GGA-PBEsol predicts that Zr36WAl17C18 (P-6m2) has a net moment of 0.00 μB/atom.